Simulation summary

compound & symmetry & method & remark & energy of mixing from SrRu2Ge2 and SrNi2Ge2 in the I4/mmm structure [meV/atom] \\
\hline
Sr$_2$Ni$_3$RuGe$_4$ & C222, orthorhombic & SOGGA & doubtful: the cell and its end members may not have kept one structure & -4.846 \\